Calculated properties

[r2SCAN meta-GGA] MoCo5 in P-62m: n(Mo 4d) per atom summed over filled states = 5.4, centre of gravity of the occupied Mo 4d states with respect to the Fermi energy = -3.25 eV, n(Co 3d) per atom summed over filled states = 7.8, centre of gravity of the occupied Co 3d states with respect to the Fermi energy = -2.46 eV
[r²SCAN+U] CaBi2FeO6 in R3: elastic constant C15 = 1.2 GPa
[r2SCAN meta-GGA] hexagonal Ti4HgCdN2 in No. 187: interband contribution to ε_2 at 0.5 eV = 20, interband contribution to ε_2 at 0.75 eV = 21, interband contribution to ε_2 at 1 eV = 33, interband contribution to ε_2 at 1.25 eV = 27, interband contribution to ε_2 at 1.5 eV = 22, interband contribution to ε_2 at 2 eV = 20
[r²SCAN+SOC] monoclinic C15H22N2 in No. 4: valence-band spin-splitting energy = 0.00 meV, spin splitting of the conduction band = 0.00 meV
[r2SCAN meta-GGA] rhombohedral Na2InAlF6 in No. 146: closest Al–F contact distance = 1.79 Å, closest Na–F contact distance = 2.26 Å, closest In–F contact distance = 2.45 Å
[HSE06 hybrid DFT] monoclinic Na2PrErSe4 in No. 10 (remark: 4f levels left out): calculated band-gap energy = 2.52 eV
[r2SCAN meta-GGA] monoclinic CsCaAsO4 in No. 11: absolute value of eQV_zz/h at the calcium nucleus = 1.61 MHz, highest ν_NQR(Ca) = 0.331 MHz, EFG V_zz (As) = 3.10 ×10²¹ V/m², η of the EFG at As = 0.69, absolute value of eQV_zz/h at the arsenic nucleus = 23.3 MHz, highest ν_NQR(As) = 12.6 MHz
[r2SCAN meta-GGA] orthorhombic Ca3Cu2Zn9 in No. 71: Ca-3d N(E_F) per eV per Ca atom = 0.52, Cu-3d N(E_F) per eV per Cu atom = 0.075, Zn-3d N(E_F) per eV per Zn atom = 0.006
[r2SCAN meta-GGA] Zn3Al24O40 in Cm: bulk modulus of elasticity = 202 GPa
[r2SCAN meta-GGA] orthorhombic TiV3W4 in No. 47: elastic constant C11 = 334 GPa, elastic constant C12 = 192 GPa, elastic constant C13 = 197 GPa, elastic constant C22 = 309 GPa, elastic constant C23 = 219 GPa, elastic constant C33 = 311 GPa
[r²SCAN+rVV10] orthorhombic BaInSb in No. 62: DOS at E_F with SOC = 0.08 per eV per atom
[r2SCAN meta-GGA] monoclinic Na4BiInO6 in No. 5: band-gap shift per unit pressure = 43.2 meV/GPa, calculated ∂E_g/∂(ln V) = -3.50 eV, calculated slope of the minimum direct gap vs. ln(V/V_0) = -3.58 eV, bulk modulus of elasticity = 80.9 GPa
[r2SCAN meta-GGA] Na2Au2SeS in Amm2: m_h* along c = 0.57 m_e, a-axis hole mass m_h,a = 0.77 m_e, effective mass of holes in the b direction = 1.7 m_e
[r²SCAN+rVV10] hexagonal BaAuAs in No. 187: elastic constant C11 = 131 GPa, elastic constant C12 = 53.7 GPa, elastic constant C13 = 26.4 GPa, elastic constant C33 = 92.1 GPa, elastic constant C44 = 27.9 GPa
[r2SCAN meta-GGA] orthorhombic Gd3CoGe2 in No. 62: magnetization M = 3.51 μ_B/atom
[r2SCAN meta-GGA] monoclinic MnRh3Pt in No. 11: N(E_F) = 1.10 per eV per atom
[r2SCAN meta-GGA] tetragonal Mg2Au6Ga in No. 136: volume-specific absorption cross-section σ_abs/V of a small sphere in H₂O (400–700 nm) = 18 μm²/μm³, volume-specific absorption cross-section σ_abs/V of a small sphere in H₂O (700–1350 nm) = 2.0 μm²/μm³
[r2SCAN meta-GGA] hexagonal MgHfIn in No. 194: DOS at E_F with SOC = 0.30 per eV per atom
[r2SCAN meta-GGA] cubic V6FeNi in No. 200: elastic constant C11 = 396 GPa, elastic constant C12 = 100 GPa, elastic constant C44 = 87.0 GPa
[r²SCAN+rVV10] Bi4GeS7 in Cm: electron DOS effective mass = 0.35 m_e, effective density of states at the conduction band edge at 300 K = 5.2e+18 cm⁻³, gap to the next-higher conduction band = 0.12 eV, hole mass = 0.93 m_e, hole DOS effective mass = 1.6 m_e, effective density of states for holes at T = 300 K = 5.1e+19 cm⁻³
[r2SCAN meta-GGA] monoclinic TiV in No. 6: n(Ti 3d) per atom summed over filled states = 3.0, centre of gravity of the occupied Ti 3d states with respect to the Fermi energy = -1.31 eV, n(V 3d) per atom summed over filled states = 3.9, centre of gravity of the occupied V 3d states with respect to the Fermi energy = -1.50 eV
[r2SCAN meta-GGA] hexagonal ThCuSi in No. 187: volume = 20.2 Å^3/atom
[r2SCAN meta-GGA] La2Pd4AuSb3 in P-4m2: interband contribution to ε_2 at 0.5 eV = 79, interband contribution to ε_2 at 0.75 eV = 30, interband contribution to ε_2 at 1 eV = 19, interband contribution to ε_2 at 1.25 eV = 23, interband contribution to ε_2 at 1.5 eV = 17, interband contribution to ε_2 at 2 eV = 15
[r2SCAN meta-GGA] monoclinic BiP2O7 in No. 4: volume = 15.2 Å^3/atom
[r2SCAN meta-GGA] hexagonal HoIr3B2 in No. 191: shear modulus of elasticity = 136 GPa, Young's modulus = 348 GPa, lateral contraction ratio ν = 0.28, mass density = 15.9 g/cc, bulk modulus of elasticity = 267 GPa, elastic anisotropy index Aᵁ = 0.41
[r2SCAN meta-GGA] monoclinic BaLaBS4 in No. 11: absolute value of eQV_zz/h at the lanthanum nucleus = 48.3 MHz, highest ν_NQR(La) = 9.99 MHz, EFG V_zz (B) = -0.30 ×10²¹ V/m², η of the EFG at B = 0.89, absolute value of eQV_zz/h at the boron nucleus = 0.294 MHz, highest ν_NQR(B) = 0.165 MHz
[r²SCAN shifted to the HSE06 gap+SOC] monoclinic Lu3BiO3 in No. 12: calculated E_onset − E_g = 0.50 eV, E_onset (direct absorption, α = 10/μm) = 1.50 eV, direct contribution to the absorption coefficient at 589 nm = 12 per μm, photovoltaic efficiency limit of a 0.5 μm film from direct optical transitions = 10.1 %
[r2SCAN meta-GGA] orthorhombic Ba3Ni4As4 in No. 47: mean net atomic charge of Ba from Bader analysis = 1.25 e, mean net atomic charge of Ni from Bader analysis = -0.11 e, mean net atomic charge of As from Bader analysis = -0.82 e
[r2SCAN meta-GGA] orthorhombic Sr4Ag3In in No. 25: formation energy from the elements = -0.33 eV atom⁻¹
[r²SCAN+rVV10] trigonal C9H16O in No. 144: mean C Bader volume = 8.1 Å³, mean H Bader volume = 6.4 Å³, mean O Bader volume = 15.5 Å³
[r²SCAN+rVV10] monoclinic NaTcH2Cl8 in No. 12: Tc-4d N(E_F) per eV per Tc atom = 1.62, H-1s N(E_F) per eV per H atom = 0.003, Cl-3p N(E_F) per eV per Cl atom = 0.26
[r²SCAN+rVV10] rhombohedral Rb2CdSnCl6 in No. 148: energy offset between the first and second valence bands = 1.74 eV